Within DFT-PBE, Tl2ScAlF8 (space group I4/mmm) (remark: doubtful: it includes the strain energy of another functional's geometry) is found to have an energy relative to the composition-weighted average of TlAlF4 and TlScF4 in their P4/mmm forms of -7.298 meV atom⁻¹.